{"compound": "Sn5Si3", "space_group": "P-43m", "method": "r2SCAN+rVV10", "remark": "doubtful: it includes the strain energy of another functional's geometry", "ΔE_mix vs. Fd-3m Si and Fd-3m Sn [meV per atom]": 140.1}
{"compound": "zincblende SnSi", "method": "PET-OMAD-S (machine-learned potential)", "ΔE_mix vs. Fd-3m Si and Fd-3m Sn [meV per atom]": 139.0}
{"compound": "Sn7Si", "space_group": "P-43m", "method": "PET-OMAD-S (machine-learned potential)", "ΔE_mix vs. Fd-3m Si and Fd-3m Sn [meV per atom]": 52.26}